We ran r²SCAN+D3(BJ)-ATM on V3Pd2 (space group I4/mmm) and found that its density of states N(E) averaged over approximately E_F ± 0.4 eV is 0.850 states/eV per atom.
When Ti replacing Zr (site 2 of 2) in Zr₂Ta₂WC₅ (zirconium tantalum tungsten carbide) (space group Cm) (1-in-6 replacement) is calculated with HSEsol, the density of states N(E) averaged over approximately E_F ± 0.4 eV is 0.233 states/eV per atom.